Crystal  Symmetry  Method  Result
PtLaSr2  Amm2  DFT (r2SCAN)  electrons per atom (filled shells, La 5d) 2.4; band centre from the Fermi level (filled shells, La 5d) -2.21 eV; electrons per atom (filled shells, La 4f) 0.2; band centre from the Fermi level (filled shells, La 4f) -2.50 eV; electrons per atom (filled shells, Pt 5d) 9.1; band centre from the Fermi level (filled shells, Pt 5d) -3.44 eV
Ga7InMg3  Cmcm  DFT (r2SCAN)  absorption of a small sphere in water (400 to 700 nm) 6.7 μm²/μm³; absorption of a small sphere in water (700 to 1350 nm) 2.3 μm²/μm³